{"compound": "NbVN2", "space_group": "Pmm2", "method": "SevenNet-0 (machine-learned potential)", "formation energy per atom [eV per atom]": -0.89}
{"compound": "Cu1 In1 Mg2 S4", "space_group": "I4̄2m", "method": "r²SCAN", "formation energy per atom [eV per atom]": -1.14}
{"compound": "Ga1 Mn4 Tl1", "space_group": "Cmmm", "method": "DFT-LDA", "remark": "doubtful: it includes the strain energy of another functional's geometry", "formation energy per atom [eV per atom]": 0.21}
{"compound": "TaIr", "space_group": "Pnma", "method": "PET-OMat-S (machine-learned potential)", "formation energy per atom [eV per atom]": -0.60}
{"compound": "La1 N2 O1 Ta1", "space_group": "Fmmm", "system": "starting from orthorhombic Fmmm", "method": "AM05", "formation energy per atom [eV per atom]": -2.15}
{"compound": "Al4 Cu1 Ir5", "space_group": "P4/mmm", "method": "GGA-PBEsol", "formation energy per atom [eV per atom]": -0.74}
{"compound": "Al2 As1 B1 P2", "space_group": "P3m1", "method": "r²SCAN", "formation energy per atom [eV per atom]": -0.39}
{"compound": "B1 La1 Pd3", "space_group": "Pm3̄m", "method": "GGA-PBEsol", "formation energy per atom [eV per atom]": -0.55}